Computed values

formula & symmetry & method & result \\
\hline
Ca$_{3}$Cu$_{2}$Ga$_{3}$ & Cmcm & r2SCAN & real permittivity ε′ at 633 nm -6.8; imaginary permittivity ε″ at 633 nm 17 \\
ScHfNi2Sb2 & I-42d & r2SCAN & Sc 3d PDOS at E$_{F}$ (states/eV/Sc atom) 0.53; Hf 5d PDOS at E$_{F}$ (states/eV/Hf atom) 0.63; Ni 3d PDOS at E$_{F}$ (states/eV/Ni atom) 0.31; Sb 5s PDOS at E$_{F}$ (states/eV/Sb atom) 0.010; Sb 5p PDOS at E$_{F}$ (states/eV/Sb atom) 0.15 \\
TaSeS$_{2}$ & Pnma & r2SCAN & interband ε$_{2}$ at 3 eV 5.5; interband ε$_{2}$ at 5 eV 9.5 \\
Y2ZrRu & Imm2 & r2SCAN & Ru quadrupolar coupling magnitude 126 MHz; highest nuclear quadrupole resonance frequency of ruthenium 36.1 MHz \\